Calculated properties

A Bi vacancy (V(Bi)) in BiMgBaF in P4/nmm was studied in r2SCAN+rVV10 with HSE06 band edges, where its number of unpaired electrons in the +2 charge state equals 1, its number of unpaired electrons in the +1 charge state equals 0.00 and its number of unpaired electrons in the 0 charge state equals 1.
Substitutional N on the Te site (N(Te)) in praseodymium oxytelluride in I4/mmm was studied in r2SCAN with HSE06 band edges, where its number of unpaired electrons in the +1 charge state equals 0.00, its number of unpaired electrons in the 0 charge state equals 1 and its number of unpaired electrons in the -1 charge state equals 0.00.
Within r2SCAN with HSE06 band edges, a Si-on-Be antisite (Si(Be)) in ZnBeSi₂As₄ in I4̄ (remark: further charges may be stable) is found to have a number of unpaired electrons in the +2 charge state of 0.00, a number of unpaired electrons in the +1 charge state of 1 and a number of unpaired electrons in the 0 charge state of 0.00.
An O vacancy (Vac(O)) in brannerite-type magnesium metavanadate (Wyckoff position 4i (0.35, 0, 0.89)) was studied in r2SCAN with HSE06 band edges (remark: further charges may be stable), where its number of unpaired electrons in the +2 charge state equals 0.00 and its number of unpaired electrons in the +1 charge state equals 1.